Simulation summary

non-crystalline Si3N4 with 4.3 surface NH2 and 4.3 surface NH per square nanometer, reaction B2H6 → B2H6* (in which its B-H bond parts), supercell area of 1.16 nm² / r²SCAN+rVV10 (remark: one patch of a glass that a learned potential made; the slab has a lower form) / B-N distance at the transition state (a bond that the reaction forms): 2.23 Å / B-H distance at the transition state (a bond that the reaction breaks): 1.53 Å / lower bound on the transition state's imaginary frequency: 239 cm-1 / zero-point correction to the transition-state energy (relative to the separated reactants): 0.04 eV